Computed values

Q: What does r2SCAN+D3(BJ) give for MoNbReSe8W (Pmm2, #25) (biaxially strained by +0.75% in the (010) plane)?
A: The volume per atom is 20.8 Å^3/atom.

Task: estimate the DD-PBE0 result for HfO4Pb (Cmmm, #65).
Answer: calculated bandgap energy 2.69 eV

Q: What does rMS-RPBEl give for Ag4InSb2Sn (P-4m2, #115)?
A: The DOS within ~0.2 eV of EF is 0.353 states/eV per atom.

Q: What does CAM-B3LYP give for C4H9N (P2_1/c, #14) (strained +2.25% in shear between [100] and [010]) (remark: doubtful: the cell may not be fully relaxed)?
A: The calculated bandgap energy is 8.68 eV.

Task: estimate the PET-MAD-S 1.6 (machine-learned potential) result for Au2CdSe4Si (I-42m, #121).
Answer: volume per atom 25.1 Å^3/atom

Q: What does Stillinger-Weber (force field) give for HgS2Te3Zn4 (Cm, #8)?
A: The volume per atom is 25.8 Å^3/atom.

Q: What does r²SCAN give for Pt5Ni3 (P4/mmm) (spins ferromagnetic) (remark: doubtful: it includes the strain energy of another functional's geometry)?
A: The heat of formation is -0.12 eV/atom.

Q: What does r²SCAN give for CrHf2N5Zr2 (Immm, #71) (FM state)?
A: The calculated bandgap energy is 0.00 eV.

Task: estimate the r²SCAN result for BiSc4Se3 (Pmmm, #47) (+1.2% uniaxial deformation along [010]).
Answer: volume per atom 22.3 Å^3/atom

Task: estimate the HSE result for O4VW (Pmc2_1, #26) (lattice fixed to that of TiVO4).
Answer: calculated bandgap energy 0.00 eV

Q: What does r2SCAN+rVV10 give for Al2IrMg4Pt (P-6m2, #187) (biaxially strained by +1% in the (0001) plane)?
A: The calculated bandgap energy is 0.00 eV.

Q: What does LAK give for Se3Ta2 (P2_1/m, #11) (biaxially strained by -3% in the (001) plane)?
A: The DOS within ~0.2 eV of EF is 0.379 states/eV per atom.

Task: estimate the GGA-PBEsol result for a 2D form of Nb2PdTe6.
Answer: work function Φ 4.62 eV

Q: What does GGA-PBEsol give for GaInNa2Te4 (Pmm2, #25)?
A: The volume per atom is 35.6 Å^3/atom.

Q: What does HSE give for CsCl-type AlIr (biaxially strained by +0.75% in the (111) plane)?
A: The calculated bandgap energy is 0.00 eV.

Task: estimate the r²SCAN result for Ir5Ni (Cmmm, #65).
Answer: maximum first-shell bond length around iridium 2.742 Å